First-principles data

MnFeSi (P-62m); r²SCAN; B_0: 170 GPa
ZnFe4F12 (C2/m); r2SCAN+U; maximum integrated spin magnetization within an atomic sphere: 4.05 Bohr magnetons; energy change from the most favourable altermagnetic order to the most favourable competing order: -13 meV per magnetic atom
ordered Mg0.75Zn0.25 (#63); r²SCAN; imaginary part of the interband dielectric function at 0.5 eV: 112; imaginary part of the interband dielectric function at 0.75 eV: 78; imaginary part of the interband dielectric function at 1 eV: 97; imaginary part of the interband dielectric function at 1.25 eV: 58; imaginary part of the interband dielectric function at 1.5 eV: 43; imaginary part of the interband dielectric function at 2 eV: 18
C26H24Cd2N6O14 (#2); r2SCAN+rVV10; d_NN(N–Cd): 2.23 Å